First-principles data

DFT-PBEsol gives a two-dimensional (2D) nanosheet of Bi4Sb2Te9 (-0.5% biaxial strain in its plane) an E(ε) − E(0) of 0.379 meV atom⁻¹ and a mean normal membrane stress (tension positive) of -0.376 N/m. MACE-MPA-0 (machine-learned potential) predicts that Ni2LaP2 (I4/mmm, tetragonal) (+3.6% shear strain between [110] and [001]) has an E(ε) − E(0) of 5.097 meV atom⁻¹ and a shear stress of 2.977 GPa.